{"compound": "clean distorted cubic TaN(100) surface with an adsorbed Ti_2 cluster", "system": "lowest-energy structure found, unreacted with the surface", "method": "RPBE", "remark": "the same calculation in r2SCAN+rVV10 missed its lab check; the intact adatom is only metastable; rests on an intact structure that is metastable against reacting with the surface; a soft, vacancy-free slab, unlike the real crystal", "energy gain per atom on clustering of isolated adatoms (positive if clustering is favorable) [eV]": 0.16, "E_detach (one atom to an isolated adatom) [eV]": 0.33}
{"compound": "6-atom Al cluster on H-passivated Si(111) with one H per surface Si atom", "system": "lowest-energy structure found, unreacted with the surface", "method": "r2SCAN+rVV10", "remark": "this method missed its lab check; the intact adatom is only metastable; a larger cell may hold a lower, longer shape; rests on an intact structure that is metastable against reacting with the surface; the heaped form may be barely stable, or a saddle", "energy gain per atom on clustering of isolated adatoms (positive if clustering is favorable) [eV]": 1.38, "E_detach (one atom to an isolated adatom) [eV]": 2.45}
{"compound": "W2 cluster adsorbed on clean InP(110)", "system": "most stable isomer identified, with any surface reaction", "method": "HSE06+D3(BJ)//r2SCAN+rVV10", "remark": "the same calculation in r2SCAN+rVV10 missed its lab check; an atom lies within the surface; the lowest form lies wholly beneath the top layer; it reacts with the surface, and a lower structure may well be missing", "energy gain per atom on clustering of isolated adatoms (positive if clustering is favorable) [eV]": 0.57}
{"compound": "3-atom Sn nanocluster on the (101) face of α-cristobalite SiO2 carrying 2.4 Me3SiO groups/nm² and 2.4 OH groups/nm²", "system": "lowest-energy structure found, unreacted with the surface", "method": "rev-vdW-DF2", "remark": "the same calculation in r2SCAN+rVV10 missed its lab check; an atom lies within the surface; may include a change of the surface itself; includes the cost of raising sunken adatoms to the surface", "energy gain per atom on clustering of isolated adatoms (positive if clustering is favorable) [eV]": 1.41, "E_detach (one atom to an isolated adatom) [eV]": 2.32}
{"compound": "In_3 on W(110)-(2×1)-O (0.5 ML, threefold hollow sites)", "system": "lowest-energy structure found, unreacted with the surface", "method": "GGA-PBEsol", "remark": "the same calculation in r2SCAN+rVV10 missed its lab check", "energy gain per atom on clustering of isolated adatoms (positive if clustering is favorable) [eV]": 0.08, "E_detach (one atom to an isolated adatom) [eV]": 0.11, "Eb = (E_slab + n E_atom − E_cluster/slab)/n [eV]": 2.82}
{"compound": "Nb_3 on hydroxylated monoclinic HfO2(-111) (2.3 terminal, 2.3 bridging OH per nm²)", "system": "lowest-energy structure found, unreacted with the surface", "method": "r2SCAN+rVV10", "remark": "this method missed its lab check; may include a change of the surface itself; rests on an intact structure that is metastable against reacting with the surface", "energy gain per atom on clustering of isolated adatoms (positive if clustering is favorable) [eV]": 1.27, "E_detach (one atom to an isolated adatom) [eV]": 1.85, "excess energy per atom relative to the bulk metal [eV]": 2.70, "Eb = (E_slab + n E_atom − E_cluster/slab)/n [eV]": 4.06}
{"compound": "Rh4 cluster adsorbed on clean RuO2(110)", "system": "lowest-energy structure found, unreacted with the surface", "method": "RPBE", "remark": "the same calculation in r2SCAN+rVV10 missed its lab check; the intact adatom is only metastable; the slab's magnetism may be an artefact; its magnetic state differs between methods", "energy gain per atom on clustering of isolated adatoms (positive if clustering is favorable) [eV]": 1.05, "E_detach (one atom to an isolated adatom) [eV]": 1.80}
{"compound": "a 6-atom Zn cluster on Co(0001)", "system": "lowest form found, unreacted with the surface", "method": "RPBE", "remark": "the same calculation in r2SCAN+rVV10 missed its lab check; a larger cell may hold a lower, longer shape", "energy gain per atom on clustering of isolated adatoms (positive if clustering is favorable) [eV]": 0.11, "E_detach (one atom to an isolated adatom) [eV]": 0.23, "excess energy per atom relative to the bulk metal [eV]": -0.29, "Eb = (E_slab + n E_atom − E_cluster/slab)/n [eV]": 1.03, "dissociation energy into adsorbed 4-atom and 2-atom clusters [eV]": 0.37, "dissociation energy into adsorbed 3-atom and 3-atom clusters [eV]": 0.39}
{"compound": "W_3 cluster on the clean m-WO3(001) surface", "system": "lowest-energy structure found, unreacted with the surface", "method": "rev-vdW-DF2", "remark": "the same calculation in r2SCAN+rVV10 missed its lab check; may include a change of the surface itself; an atom lies within the surface; includes the cost of raising sunken adatoms to the surface; rests on an intact structure that is metastable against reacting with the surface; a cluster reacted with the surface in this method; the flat form may be barely stable, or a saddle; the flat form isn't level", "energy gain per atom on clustering of isolated adatoms (positive if clustering is favorable) [eV]": -0.35, "E_detach (one atom to an isolated adatom) [eV]": -0.37}
{"compound": "Ir_2 cluster on α-Al2O3(0001) hydroxylated with 15.3 bridging OH per nm²", "system": "lowest-energy structure found, unreacted with the surface", "method": "GGA-PBEsol", "remark": "the same calculation in r2SCAN+rVV10 missed its lab check; the intact adatom is only metastable", "energy gain per atom on clustering of isolated adatoms (positive if clustering is favorable) [eV]": 1.82, "E_detach (one atom to an isolated adatom) [eV]": 3.64}
{"compound": "a 6-atom Sn cluster on bare C54-TiSi2(001)", "system": "lowest form found, unreacted with the surface", "method": "r2SCAN+rVV10", "remark": "this method missed its lab check; the thin slab distorts; the surface is metastable, as it has a lower form", "energy gain per atom on clustering of isolated adatoms (positive if clustering is favorable) [eV]": -0.11, "Eb = (E_slab + n E_atom − E_cluster/slab)/n [eV]": 4.00, "dissociation energy into adsorbed 4-atom and 2-atom clusters [eV]": 0.03}
{"compound": "Mn_4 cluster supported on a MoTe2 monolayer", "system": "lowest-energy structure found, unreacted with the surface", "method": "rev-vdW-DF2", "remark": "the same calculation in r2SCAN+rVV10 missed its lab check; an atom lies within the surface; includes the cost of raising sunken adatoms to the surface; rests on an intact structure that is metastable against reacting with the surface", "energy gain per atom on clustering of isolated adatoms (positive if clustering is favorable) [eV]": -1.22, "E_detach (one atom to an isolated adatom) [eV]": -1.81}
{"compound": "Fe_n cluster (n = 2) on a 4H-SiC(0001) slab with all top Si atoms singly H-terminated", "system": "most stable isomer identified, with any surface reaction", "method": "r2SCAN+rVV10", "remark": "this method missed its lab check; it reacts with the surface, and a lower structure may well be missing", "energy gain per atom on clustering of isolated adatoms (positive if clustering is favorable) [eV]": 0.50, "excess energy per atom relative to the bulk metal [eV]": 2.55, "Eb = (E_slab + n E_atom − E_cluster/slab)/n [eV]": 2.33}
{"compound": "a 6-atom Zn cluster on Ru(0001), with a full layer of H in fcc hollows", "system": "lowest form found, unreacted with the surface", "method": "r2SCAN+rVV10", "remark": "this method missed its lab check; a larger cell may hold a lower, longer shape; rests on an intact structure that is metastable against reacting with the surface", "energy gain per atom on clustering of isolated adatoms (positive if clustering is favorable) [eV]": 0.57, "E_detach (one atom to an isolated adatom) [eV]": 0.70, "excess energy per atom relative to the bulk metal [eV]": 0.41, "Eb = (E_slab + n E_atom − E_cluster/slab)/n [eV]": 1.27, "dissociation energy into adsorbed 4-atom and 2-atom clusters [eV]": 0.69, "dissociation energy into adsorbed 3-atom and 3-atom clusters [eV]": 0.56}